bare W(110), reaction SiH3(NiPr2) → SiH2(NiPr2)* + H* (SiH3(NiPr2) = (diisopropylamino)silane) at a full inhibitor layer of (dimethylamino)trimethylsilane (bound by SiMe3(NMe2) → SiC5H14N* + ½ H2; 2.0 per nm²), 1.48 nm² cell, gas at 10 Pa | transition-state theory on r2SCAN+rVV10 (remark: not checked against measurements; an unconfirmed saddle; the inhibitors move aside, over an unknown barrier; with estimated vibrations) | log10 of the reactive sticking coefficient at 250 °C 0.0
dissociative electron attachment to gas-phase VOF2 yielding F⁻ and VOF | ωB97M-V//ωB97X-D3(BJ) (remark: not checked against measurements; unsure, as CCSD(T) disagrees) | thermochemical onset at 0 K 2.12 eV
Pt3In7 (#229), r2SCAN-optimized geometry | r2SCAN + Boltzmann transport with a constant mean free path (remark: this method missed its lab check; the mean Hall coefficient's sign depends on the scattering that is assumed; the bands' parts of the mean Hall coefficient nearly cancel, so unequal scattering could change even its sign) | ordinary Hall effect (OHE) coefficient at 295 K (weak field, negative for electrons) 2.49 ×10⁻¹⁰ m³/C
hydrogenated amorphous silicon carbon nitride (SiCN:H) with 39 at.% H (model composition Si36N22C28H54), reaction Si-CH3 + CH3OH → Si-OCH3 + CH4 of one molecule with one Si-CH3 bond, scissile bond of 1.86 Å chosen to give a low-energy transition structure, attacked Si center bearing 2 N and 2 C, departing C bearing 3 H and 1 Si, angled 110°, 111° and 112° from that bond | transition-state theory on r2SCAN+rVV10 (remark: not checked against measurements; the glass is a bond-switching model; no tunnelling or back reaction) | log₁₀(k_0/s⁻¹) at 25 °C, with the zero-point term absorbed into the prefactor k_0 13.7 | log₁₀ k (k in s⁻¹, from the reactant complex, 400 °C) 0.0 | log₁₀ k_eff (effective rate per bond in s⁻¹, equilibrium with 1 bar gas, 400 °C) -4.7 | log₁₀(k_0/s⁻¹) at 400 °C, with the zero-point term absorbed into the prefactor k_0 12.7 | log₁₀ k (k in s⁻¹, from the reactant complex, 900 °C) 5.1 | log₁₀ k_eff (effective rate per bond in s⁻¹, equilibrium with 1 bar gas, 900 °C) -0.7
the Si adatom on Rh/Si-terminated B20 RhSi(100), ideal cut, lowest-energy termination | PBEsol + transition-state theory with r2SCAN vibrations (remark: the same calculation in r2SCAN missed its lab check on pure metals' adatoms) | common logarithm of the diffusion constant of an individual defect in cm² s⁻¹ at 300 °C along the slower of two perpendicular surface axes -8.5 | base-10 logarithm of the surface mass diffusivity δD in cm³/s for the stoichiometric crystal at 100 °C, along the slower of two orthogonal in-plane directions -35.5 | base-10 logarithm of the surface mass diffusivity δD in cm³/s for the stoichiometric crystal at 300 °C, along the slower of two orthogonal in-plane directions -26.2 | base-10 logarithm of the surface mass diffusivity δD in cm³/s for the stoichiometric crystal at 400 °C, along the slower of two orthogonal in-plane directions -23.7
ZrTi2Ni9 (R-3m), r2SCAN structure | r²SCAN | ρ₀λ product along a (constant mean free path approximation) 63.8 ×10⁻¹⁶ Ω m² | resistivity–mean free path product for transport along c, constant-λ approximation 30.6 ×10⁻¹⁶ Ω m² | resistivity-mean free path product ρλ in the constant-λ approximation (from the orientationally averaged conductivity) 46.8 ×10⁻¹⁶ Ω m²
Te_ad on free-standing ML GaTe | HSE (remark: not checked against measurements) | E^f[X^0] with μ_Te fixed at bulk elemental Te 1.29 eV | zero-charge formation energy in Ga-rich growth conditions 2.22 eV | zero-charge formation energy in Te-rich growth conditions 1.29 eV
NiAl (#221), Sn replacing Ni (Sn_Ni) | r2SCAN + defect scattering theory (remark: not checked against measurements; may not be converged with the cell's size) | dρ_0/dc (c → 0) 3.37 μΩ cm per at.%
a-SiO2 slab with 4.1 surface OH per nm², inhibitor layer of HCOOH (bound by HCOOH + OH* → CHO2* + H2O), 1.45 nm² supercell | ωB97M-V//r2SCAN+rVV10 (remark: r2SCAN+rVV10 missed its lab check on layers' densities and losses; one patch of a glass that a learned potential made; the slab has a lower form) | reaction energy per added molecule from 0 to 0.7 per nm² -0.05 eV | reaction energy per added molecule from 0.7 to 1.4 per nm² 0.09 eV | reaction energy per added molecule from 1.4 to 2.1 per nm² 0.32 eV | reaction energy per added molecule from 2.1 to 2.8 per nm² 0.24 eV | reaction energy per added molecule from 2.8 to 3.4 per nm² 0.32 eV
fragmentation of surface-bound Mo(PF3)6 into surface-bound Mo(PF3)5 and PF3 on the silicon-terminated (10-11) face of MoSi2 in its hexagonal form | RPBE//rev-vdW-DF2 (remark: the reactant is unbound in this method, so this means little) | E_a from the adsorbed reactant 1.47 eV
clean anatase TiO2(101), surface O atom (bonded to 3 Ti; 2.4 Å below the surface's top heavy atom; one of 6 alike) | r2SCAN+rVV10 | length of the shortest oxygen–titanium bond 1.78 Å | longest O-Ti bond distance 2.07 Å
a free-standing (001) film of 6 cation layers cut from monoclinic (P21/c) Hf0.5Zr0.5O2, Hf and Zr in alternate planes, with 1 HCl taken up on each face per 27 Å² cell | r2SCAN+rVV10 (remark: the same calculation in HSE06 missed its lab check; sensitive to the arrangement of H; the k-mesh can miss a band edge) | IE from the bulk valence band edge (higher-E_vac face) 8.13 eV | ionization energy (IE) from the bulk VBM to the lower of the two faces' vacuum levels 7.45 eV
1L-HfSe2 on polar 1L-Ga2Se3 (α-In2Se3 type), 1×1-on-1×1 interface, polar layer strained to the common lattice, its dipole oriented away from the HfSe2 adjoining its hexacoordinate side | rev-vdW-DF2 (remark: not checked against measurements) | valence band offset (HfSe2 VBM minus polar-layer VBM) 0.313 eV | HfSe2 VBM vs. vacuum below the polar layer -4.568 eV | conduction band discontinuity, E_c(HfSe2) − E_c(polar layer) -0.320 eV | conduction band minimum of HfSe2 relative to the vacuum level below the polar layer -4.126 eV
wurtzite Al0.75Sc0.25N containing 8.33 at.% yttrium relative to total cations, ε = -3% (biaxial), (0001) film, Al32Sc12Y4N48 SQS supercell, collective wurtzite-to-wurtzite inversion via the layered-hexagonal geometry | DFT-LDA (remark: not checked against measurements) | reaction energy of polarization switching, E_final − E_initial, without dopant rearrangement 13.4 meV per formula unit
CH3NHCH2CH2 adsorbed on the Ni(111) surface | rev-vdW-DF2 | d_min(C–Ni), adsorbate C to surface Ni 1.96 Å | d_min(N–Ni), adsorbate N to surface Ni 2.03 Å | d(C–C) in the adsorbate 1.51 Å | length of the longest C-N bond within the adsorbed species 1.49 Å
gas-phase reaction Pt(CO)3(SMe2) → Pt(CO)2(SMe2) + CO | PBE0-D3(BJ) (remark: not checked against measurements) | bond-breaking enthalpy at 298 K 70.3 kJ/mol | entropy change of the reaction at 298 K and 1 bar 143 J/(mol K)
bare Cu(111), reaction Ru(tmm)(CO)3 → Ru(tmm)(CO)2* + CO* (Ru(tmm)(CO)3 = tricarbonyl(trimethylenemethane)ruthenium) at a full inhibitor layer of 1-octanethiol (bound by OctSH → C8H17S* + ½ H2; 6.1 per nm²), less one molecule per cell,, 1.48 nm² cell | r2SCAN+rVV10 (remark: not checked against measurements; a higher saddle may lie on the way; an unconfirmed saddle; the inhibitors move aside, over an unknown barrier) | ΔE‡ relative to the separated reactants 2.46 eV | activation barrier from the adsorbed state 3.04 eV | change in transition-state energy on inhibition, inhibited minus uninhibited, most favourable site on each surface 3.21 eV
MoP (P-6m2), Ru migration by the vacancy mechanism, on Mo's site, paired with a vacancy of Mo | PBEsol on r2SCAN geometries (remark: not checked against measurements; a structure wasn't relaxed in its final electronic state) | vacancy–solute binding energy, positive for attraction 0.19 eV
clean C54 TiSi2(001) surface, C atom (bonded to 3 H and C; 3.4 Å above the adsorbate-free surface's top heavy atom) of intact adsorbed AlEt3, adsorbate coverage of 0.64 per nm² | r2SCAN+rVV10 (remark: the thin slab distorts; the surface is metastable, as it has a lower form) | d_C-H 1.09 Å | C-C bond distance 1.54 Å
wurtzite-type GaN containing O at 12.5% of anion sites and charge-balancing cation vacancies at 4.17% of cation sites, σ = 0, Ga46N42O6 supercell, monodomain | HSE (remark: not checked against measurements) | piezoelectric coefficient e33 0.78 C/m2 | piezoelectric coefficient e31 -0.41 C/m2 | piezoelectric coefficient e15 -0.30 C/m2 | e31,f -0.61 C/m2
amorphous SiO2 with one OH group to six Si (modelled as Si36O75H6), one triplet O2 molecule, at one cell's bottleneck, in a ring of 11 Si and 11 O atoms, centred 1.69 Å from the nearest atom of the undisturbed glass, closest contact O to O 2.45 Å | r2SCAN+rVV10 (remark: not checked against measurements; the glass is a bond-switching model; the search can miss sites where the gas takes an electron or reacts) | activation energy of permeability (peak of the lowest-barrier path across the glass, gas-phase reference) 0.78 eV | bottleneck energy of the easiest diffusion path through the glass, relative to the most stable site 1.09 eV | ZPE correction to the permeation barrier 0.05 eV
one Zr atom on free-standing monolayer 1H-MoS2 with a 21.8° tilt boundary of pentagons and heptagons, with S-S bonds | RPBE on r2SCAN+rVV10 geometries (remark: the same calculation in r2SCAN+rVV10 missed its lab check) | adsorption energy at the most stable site, relative to the isolated atom (positive = bound) 6.98 eV | energy of the transition state for crossing the sheet, with the free atom as zero -5.52 eV | energy at the most stable site relative to an adatom on the pristine sheet -4.45 eV | energy of the penetration transition state referenced to the adatom on the pristine sheet -2.99 eV
aqueous [Ga(C2H4NO2)2(H2O)2]⁺, octahedral, singlet, ligand bound by 2 amine N and 2 carboxyl O; ligand, in any protonation state: glycinate | ωB97M-V/SMD//B3LYP-D4 with no outer waters | Ga partial atomic charge (IAO) 1.29 e | mean intrinsic atomic orbital charge per glycinate ligand -0.37 e | IAO charge per coordinated H2O (avg.) 0.22 e | partial charge on the most positive H atom from intrinsic atomic orbital analysis 0.447 e
10-cation-layer free-standing (11-20) slab of hexagonal wurtzite ZnO (P63mc), biaxial strain ε = -2%, bare surfaces | one-shot HSE06 on r2SCAN+rVV10 orbitals and geometries (remark: not checked against measurements; the k-mesh can miss a band edge) | ionisation energy (mean of both faces) 7.26 eV | electron affinity averaged over both surfaces 4.46 eV | calculated energy gap (counting any surface states) 2.80 eV
the Σ19 (532)[-111] symmetric tilt grain boundary in fcc Rh | r2SCAN + Landauer transport (remark: this method missed its lab check) | specific resistance (resistance × area) 0.437 fΩ m² | mean probability of electron backscattering at the interface 50.2 % | ballistic Landauer conductance per unit area 1.150 ×10¹⁵ S/m²
amorphous In-Ga-Zn oxide (In:Ga:Zn = 2:2:1), In atom (bonded to 6 O at 2.09 to 2.32 Å), defect-free, quenched sample 5 | r2SCAN with semicore states (remark: such values missed their lab check, which had only other elements; a learned potential made the glass; the sign means little, as η is near 1) | ¹¹⁵In quadrupolar coupling constant C_Q 137 MHz
CH2CH* → CH2C* + H* step on the Si-terminated PtSi(011) slab (axes b < a < c) | r2SCAN+rVV10//rev-vdW-DF2 (remark: the same calculation in rev-vdW-DF2 missed its lab check) | E_a from the adsorbed reactant 2.18 eV
amorphous In-Ga-Zn-O (In:Ga:Zn = 2:1:1), In atom (bonded to 6 O at 2.08 to 2.24 Å), defect-free, melt-quenched sample 1 | r²SCAN (remark: such values missed their lab check, which had only other elements; a learned potential made the glass) | ¹¹⁵In quadrupolar coupling constant C_Q 204 MHz | η_Q 0.88
baddeleyite-type HfO2, Ti interstitial (Ti_i), charge +3, spin 1/2, about C1 symmetry, nucleus: Ti with 6 O at 1.89 to 2.67 Å and 2 Hf at 2.57 to 2.69 Å, part of the defect and with the most spin | DD-PBE0 on HSE06 geometries (remark: not checked against measurements) | e²qQ/h of ⁴⁷Ti 97.1 MHz
gaseous ZnEt2, name: diethylzinc (DEZ) | binary-encounter-Bethe (BEB) theory on Hartree-Fock orbitals with an ωB97M-V threshold (remark: not checked against measurements) | total cross section for ionization by electron impact at 70 eV 14.3 Å² | total cross section for ionization by electron impact at 100 eV 14.0 Å² | total cross section for ionization by electron impact at 200 eV 11.3 Å² | total cross section for ionization by electron impact at 500 eV 6.91 Å² | total cross section for ionization by electron impact at 1000 eV 4.30 Å²
O vacancy with added N near the interface of orthorhombic Hf0.5Zr0.5O2(100) on amorphous SiO2, at a depth of 0.3 Å in orthorhombic Hf0.5Zr0.5O2, measured from interface 1 | HSE (remark: one site in one model; the passivant doesn't stay bonded at the defect; includes a wider rearrangement of the stack; this method missed its lab check) | (+4/+3) charge transition level above the VBM of orthorhombic Hf0.5Zr0.5O2 1.65 eV
the gas-phase silylation HfF4 + SiH4 → Hf(SiH3)F3 + HF | r2SCAN-D4//ωB97X-D3(BJ) (remark: not checked against measurements; the saddle lies below the separated products) | H(TS) − H(separated reactants) at 298 K on the singlet (S = 0) surface 183.6 kJ/mol